Mg,W-codoped polar orthorhombic HfO2 (Pca2₁) with 6.25% Mg and 6.25% W on the cation sites (zero stress, one Hf28Mg2W2O64 special quasirandom structure (SQS)) was studied in r2SCAN+rVV10 (remark: not checked against measurements), where its average high-frequency dielectric constant ε∞ equals 4.81.
Within PBEsol, a single Ru adatom on fluorinated α-Al2O3(0001), with 15.3 bridging F per nm² (adsorption only, no surface reaction) (remark: the same calculation in r2SCAN+rVV10 missed its lab check) is found to have an adatom binding energy Eb, free-atom reference (positive = bound) of 0.02 eV.
Within PBEsol + non-self-consistent spin-orbit coupling on rescaled r2SCAN geometries, an unsupported (112) film with a thickness of 3.05 nm, made of Al3Hf (I4/mmm, #139) (D0₂₂ structure, 13 atomic layers, 300 K, current along [11-1]) (remark: not checked against measurements) is found to have a width-normalised Sharvin conductance GSh/W of 12.8 G₀/nm, a ballistic electrical conductance divided by cross-section area of 0.326 ×10¹⁵ S/m², a Sharvin conductance per unit area relative to the bulk value of 0.680 and a (σ/τ)/(σ/τ)_bulk at equal constant τ of 0.453.
Within finite-field PBEsol, those unreacted N-H bonds that were held in place (23 per cell) around the step N-H* + SiHCl3 → N-SiHCl2* + HCl on β-Si3N4(0001) (NH2: 6.0 nm⁻², NH: 6.0 nm⁻²) (in-plane cell area of 1.5 nm²) (remark: not checked against measurements; the product may have lower forms; each bond is taken as a local mode) is found to have a summed IR stretch intensity (after the step, E ⊥ surface) of 201 km/mol.
Ta substituting for Al at the Σ9 (221)[1-10] symmetric tilt grain boundary in CsCl-type NiAl (1.35 solute atoms per nm²) was studied in LAK + Landauer transport (remark: the same calculation in r2SCAN missed its lab check on pure metals' clean boundaries; a lower structure may exist; may not be converged), where its impurity-induced excess boundary resistance (resistance × area) equals 0.040 fΩ m², its resistance-area product equals 1.22 fΩ m², its average electron reflection coefficient equals 56.4 % and its Landauer G/A equals 0.4611 ×10¹⁵ S/m².
Interstitial Zn (Zn_i) diffusion in W (Pm-3n, #223) was studied in optB86b-vdW on r2SCAN geometries (remark: the same calculation in r2SCAN missed its lab check), where its E_saddle,max − E_sub equals 5.86 eV.
Randomly distributed substitutional Ti on Zr sites in ZrN (Fm-3m, #225) (Zr-site fraction 6%, overall site fraction 2.9/100, no phonons, direction-averaged) was studied in PBEsol + Kubo-Greenwood, where its electrical resistivity in the T → 0 limit equals 1.2 μΩ cm and its residual electrical resistivity normalized by defect concentration equals 0.42 μΩ cm per % of sites.
A complex of an interstitial O atom and an interstitial F atom (O_i–F_i) in Si (total magnetic moment 1 μB for q = 0 and 0 μB for q = -1, metastable configuration at q = 0) was studied in HSE06 (remark: one charge is never the lowest (negative U)), where its (-1/0) acceptor level above the valence band equals 0.26 eV and its (-1/0) acceptor level below the conduction band equals 0.88 eV.
Hafnium on the platinum sublattice at the γus configuration for (111) slip by 1/6[11-2] in Pt (Fm-3m, #225) was studied in PBEsol on r2SCAN geometries (remark: not checked against measurements), where its segregation energy at the site closest to the fault plane (negative = bound) equals -0.114 eV and its E_seg at the most stable site near the fault, negative for binding equals -0.135 eV.
a substitutional fluorine impurity (F_O) in an amorphous oxide of Ga and Zn in the atomic ratio 1:2 (fourfold O site in the pristine host, with Ga at 1.92 Å and Zn at 1.96, 1.99 and 2.09 Å) was studied in HSE06 (remark: a learned potential made the glass; not checked against measurements; one site in one model; includes a lasting rearrangement of the glass), where its Fermi level, counted upwards from the conduction band minimum, at which the ion takes two electrons and parts into a neutral O vacancy and a distant ion (charge +1) equals -0.06 eV.
A Si atom (bonded to 2 Si at 2.35 to 2.59 Å and 2 Ge at 2.38 to 2.49 Å; 2.1 Å from the defect's centre; 3.5 Å into the Si0.5Ge0.5 from the interface) at a Ge vacancy (charge -2; 2.1 Å into the Si0.5Ge0.5 from the interface) in a stack of commensurately grown Si0.5Ge0.5 on the (001) surface of silicon was studied in PBEsol ΔSCF on HSE06 geometries (remark: atoms' shifts narrowly missed their lab check; one small model of the interface; the frozen core made Si's shifts 12% too large in test molecules), where its ΔBE(Si 2p) vs. the interior average of defect-free Si0.5Ge0.5 equals -0.56 eV, its silicon 2p chemical shift excluding final-state screening, referred to the average photoemission line inside the Si0.5Ge0.5 without the defect equals -0.36 eV and its screening contribution to the Si 2p core-level shift, referenced to the average inside the Si0.5Ge0.5 without the defect equals -0.20 eV.
Within ωB97M-V//r2SCAN+rVV10, the reaction O-H* + Zr(NMe2)4 → O-Zr(NMe2)3* + HNMe2 (first ligand exchange) on non-crystalline HfO2 with 6.7 surface OH per nm² (A = 1.19 nm² per surface cell) (remark: r2SCAN+rVV10 missed its lab check on barriers; no saddle was found; one patch of a glass that a learned potential made; the barrier from the intact adsorbed state is unknown) is found to have an effective energy barrier including the desorption step (largest climb from any state to any later state) of 0.88 eV.
Si-O bond cleavage in Si(C(CH3)3)(OH)2-OSiH3 by H3PO4 in aqueous solution (low-k film or silane monolayer cluster model) (with 3 extra explicit water molecules and 1 M etchant, via an associative route) was studied in LC-ωPBE-D3(BJ)/SMD//B3LYP-D4 (remark: this method missed its lab check; in ωB97M-V/SMD it lies below a neighboring minimum, so is no barrier from that side), where its relative Gibbs energy of TS2 (hydrogen transfer, 25 °C, separated reactants as zero) equals 85.6 kJ mol⁻¹ and its Gibbs free energy of TS3 (H transfer) relative to the separated reactants at 25 °C equals 91.0 kJ mol⁻¹.
An ordered monolayer of the carboxylic acid C13H26O2 (R-COOH → RCOO* + H*, R = dodecyl, H* on a surface anion) on bare rutile TiO2(110) was studied in r2SCAN+rVV10 on rev-vdW-DF2 geometries (remark: this kind of calculation missed its lab check; sensitive to the slab's thickness; at one density or more, not every molecule is bonded to the surface; at one density or more, protons moved, so the layer isn't quite the equation's product), where its surface coverage that minimizes the energy per molecule (out of 2.61, 3.49 and 5.23) equals 2.61 molecules/nm².
Within r2SCAN, an excess carbon atom in a-Ta2N (no ZPVE, mean of per-cell values) (remark: not checked against measurements; a most stable site has a host atom moved to another place, and a lower one may have been missed; a learned potential made the glass) is found to have a solution energy per atom at the lowest-energy site, referenced to diamond of -1.42 eV.
Within HSE06, an O atom (bonded to 3 Ga at 1.88 to 1.91 Å; 2.7 Å from the defect's centre; 1.0 Å into the β-Ga2O3 from the interface) at interstitial H (charge -1; 1.1 Å into the amorphous Al2O3 from the interface) in a stack of amorphous Al2O3 on the (-201) surface of β-Ga2O3 (remark: one small model of the interface; the glass has partly ordered) is found to have a ground-state IAO charge of O of -0.77 e.
Within HSE06-D3(BJ), the band of the Hf-Cl stretch of Cl bonded to Hf (2 modes per cell) at the reacting site after the step O-HfCl3* + H2Se → O-HfCl2(SeH)* + HCl (earlier: HfCl4 binds at O-H and loses Cl as HCl) on hydroxylated α-cristobalite SiO2(101) (single silanols, 4.9 OH/nm²) (in-plane cell area of 1.6 nm²) (remark: the product may have lower forms) is found to have a mean bond distance of the stretching bonds of 2.337 Å.
Within r2SCAN ΔSCF on r2SCAN+rVV10 geometries, a C atom (bonded to O and 2 C, and to Mo of the surface; C-O 1.40 Å, C-C 1.46 to 1.51 Å, C-surface Mo 2.22 Å; one of 2 alike) of intact adsorbed Ru(acac)3 on uncovered (110) face of molybdenum (at a coverage of 0.65/nm²) (remark: its lab check passed, but had no case like this; partly dissociated, with a bond stretched by over 18%; at best metastable, as a reacted form is lower) is found to have a binding energy of the C 1s photoemission line (zero at the Fermi level, calibrated using one measured line) of 285.21 eV.
A Pd-on-Al substitution (Pd_Al) in ordered AlSb0.125As0.875 (F-43m, #216) (site 16e of an ordered alloy, neighbours 3×As and 1×Sb, ⟨d⟩ = 2.49 Å) was studied in G0W0 from r2SCAN + r2SCAN relaxation energies (remark: less sure for a partly filled d or f shell; a charge may not be stable; a lower state may be missing; not converged with the cell's size; not checked against measurements), where its (-2/-1) double acceptor level above the valence band equals 1.78 eV.
Within binary-encounter-Bethe (BEB) theory on G0W0 levels//ωB97X-D3(BJ), gaseous BMe2(iPr) (name: isopropyldimethylborane) (remark: not checked against measurements) is found to have an electron energy E_max at peak ionization cross section of 71 eV.
Na on Mg's site in MgO (Fm-3m) (charge 0, spin 1/2, about Cs symmetry, nucleus: Na with 6 O at 2.17 to 2.23 Å, part of the defect, 2.23 Å from the atom with the most spin) was studied in HSE06 (remark: HSE06, which gave the structure, may spread the hole too far; its structure isn't quite that of the measured centre), where its ²³Na nuclear quadrupole coupling constant equals 2.21 MHz, its quadrupole asymmetry parameter equals 0.03, its net spin within the atom's Voronoi cell equals 0.002 electrons, its atomic s spin population ρs (PAW sphere) equals -0.002 electrons and its atomic p spin population ρp (PAW sphere) equals 0.001 electrons.
A Ga atom (bonded to 4 O; to 5 O without the defect; 2.03 Å from the defect) at an O vacancy (charge +2; the missing O was bonded to 1 In and 2 Ga; nearest metals Ga at 2.0 Å, Ga at 2.1 Å, In at 2.2 Å, Ga at 3.3 Å and Ga at 3.5 Å) in amorphous indium-gallium oxide (1:2 In:Ga) was studied in r2SCAN (remark: such values missed their lab check; a learned potential made the glass), where its C_Q(⁷¹Ga) equals -11.1 MHz and its η (EFG) equals 0.19.
TaF* dissociation to Ta* + F* on Al-terminated Al3Ta(110) at a preadsorbed C density of 9.3 nm⁻² (in-plane cell area 1.4 nm²) was studied in r2SCAN+rVV10//rev-vdW-DF2 (remark: this method puts whole depositions too far uphill; the surface itself rearranges; the layer rearranges into a lower form than its reference; an adsorbed state may be short-lived; the layer has a lower arrangement that the search missed; the search may have missed a lower arrangement of the layer; may include a further rebuilding of the surface), where its reaction energy with each species adsorbed separately equals -1.08 eV.
Within r2SCAN+rVV10, Hf-doped zinc-blende ZnO (4.17% of cation sites) with 4.17% compensating cation vacancies (zero stress, one Zn44Hf2O48 special quasirandom structure (SQS)) is found to have a mean atomic charge of Hf from Bader analysis of 2.62 e, a mean atomic charge of Zn from Bader analysis of 1.28 e and a mean atomic charge of O from Bader analysis of -1.28 e.
An Au-on-Zn substitution (Au_Zn) in ordered Mg0.125Zn0.875Se (F-43m, #216) (ordered alloy, Wyckoff position 4b coordinated by 4 Se atoms at 2.47 Å on average, in the growth limit that minimizes the defect formation energy, with Au and Zn chemical potentials of -0.23 and -1.67 eV referenced to the pure elements) was studied in r2SCAN with HSE06 band edges (remark: not checked against measurements), where its formation energy at the VBM for charge state -1 equals 2.22 eV and its defect formation enthalpy with the Fermi energy at midgap equals 0.97 eV.
An O-on-As substitution (O_As) in AlAs (charge -1, Cs symmetry, local vibrational mode: the 3rd highest of 8, mostly of atoms other than the defect's O, in a phonon gap) was studied in r2SCAN, where its kinetic energy distribution (KED) fraction for the more strongly contributing of 2 Al atoms located 1.85 Å from the defect O equals 0.18, its proportion of the vibrational mode's kinetic energy carried by an Al neighbour 1.85 Å away from the O of the defect (lesser share of 2 such neighbours) equals 0.18, its proportion of the vibrational mode's kinetic energy localised on the oxygen of the defect equals 0.10, its mode kinetic energy fraction on Al at 1.98 Å from the defect's O equals 0.08, its mode kinetic energy fraction on the larger contributor of 2 nearby As atoms equals 0.03 and its fraction of the mode's kinetic energy on a nearby As atom (smaller contribution of 2 such atoms) equals 0.03.
HfN (Fm-3m, #225) (under [110] uniaxial tensile stress) was studied in r2SCAN (remark: past the first instability in r2SCAN), where its true tensile stress at 35% strain equals 47.9 GPa, its true tensile stress at 37.5% strain equals 47.8 GPa, its true tensile stress at 40% strain equals 47.5 GPa, its true tensile stress at 42.5% strain equals 47.0 GPa and its true tensile stress at 45% strain equals 46.0 GPa.
a-La2O3/a-HfO2 interface with a nearby oxygen vacancy (interface 2, depth 3.2 Å into a-HfO2, 3 hafnium neighbors) was studied in r2SCAN (remark: one site in one model; shallow levels aren't counted; a lower structure may be missing), where its stable charge state at the VBM of amorphous La2O3 equals 2 e and its thermodynamically stable charge state for EF at the a-La2O3 CBM equals -2 e.
layered hexagonal (held flat) AlN with Zn on 16.7% of the cation sites and Hf on 16.7% of the cation sites (clamped to the wurtzite phase's (0001) plane at +1% biaxial strain, one quasi-random Al32Zn8Hf8N48 cell) was studied in HSE06 on r2SCAN+rVV10 geometries (remark: not checked against measurements), where its valence band maximum relative to that of the wurtzite film, aligned at the anions equals 0.70 eV and its CBM relative to the wurtzite film's CBM (anion-aligned) equals -0.53 eV.
A Mo-on-Al substitution (Mo_Al) in AlN (charge -1, spin 2, about C1 symmetry, nucleus: Al with 4 N at 1.82 to 1.91 Å, 3.11 Å from the atom with the most spin) was studied in DD-PBE0 on HSE06 geometries (remark: the isotropic part lacks core polarization), where its isotropic component of the aluminum-27 hyperfine interaction equals 6.16 MHz and its b(²⁷Al) = (A∥ − A_iso)/2 equals -0.58 MHz.
Within ωB97M-V/SMD//B3LYP-D4, the reaction of SnF3(OSi(OH)3) with H3PO4 in water to give SnF3(OP(O)(OH)2) and Si(OH)4 (non-ionized species at 1 mol·L⁻¹ in pure water, solvent not modeled explicitly) (remark: checked against only a few measurements) is found to have a change in Gibbs energy on reaction at 25 °C of 5.7 kJ mol⁻¹ and an electronic energy of reaction of 9.1 kJ mol⁻¹.
Within LAK ΔSCF on r2SCAN geometries, an In atom (neighbours O at 2.04, 2.09, 2.13, 2.13 and 2.39 Å; nearest metal Ga at 3.12 Å; 2.67 Å from the defect) at an O vacancy (charge +2; the missing O was bonded to 1 In and 2 Ga; nearest metals Ga at 2.5 Å, In at 2.7 Å, In at 3.4 Å, Ga at 3.6 Å and Ga at 3.7 Å) in amorphous indium-gallium oxide (1:5 In:Ga) (remark: not checked against measurements; a learned potential made the glass; includes a lasting rearrangement of the glass; without the cell's charged background, about 0.2 eV higher per unit of positive charge) is found to have a core-electron binding energy shift ΔCEBE of In 3d from the In mean in the defect-free film of 0.42 eV.